Computed values

Q: What does PBEsol against the same structure relaxed again give for HfZrN2 (space group R-3m) (compare: structure)?
A: The PBEsol energy relative to the lower-energy structure in its trial report is 28 meV per atom.